First-principles data

InGaZnO4 in the amorphous phase, O atom (bonded to 1 In and 2 Ga; 3.86 Å from the defect) at an O vacancy holding two H (charge +2; as one H on metal and a hydroxyl; the missing O was bonded to 3 In and 1 Zn; nearest metals In at 1.8 Å, Zn at 2.0 Å, In at 2.4 Å, In at 2.6 Å and Ga at 3.5 Å)
functional: LAK on r2SCAN geometries
remark: such values missed their lab check; a learned potential made the glass; includes a lasting rearrangement of the glass
¹⁷O NMR quadrupolar coupling parameter C_Q: 4.29 MHz